Calculated properties

According to HSE06, Lu2Ga (I4/mmm) (remark: without LO-TO splitting) has a maximum zone-center phonon frequency (no LO-TO splitting) of 149 1/cm.
At the PBEsol level, alpha-Ta2C (P-3m1) shows a lowest zone-centre optic mode frequency (negative when imaginary) of 129.3 1/cm.